First-principles data

Calculations on tetragonal Mg4PdZn in I422 with r²SCAN yield an ε″ (interband, 3 eV) of 5.7 and an ε″ (interband, 5 eV) of 2.6.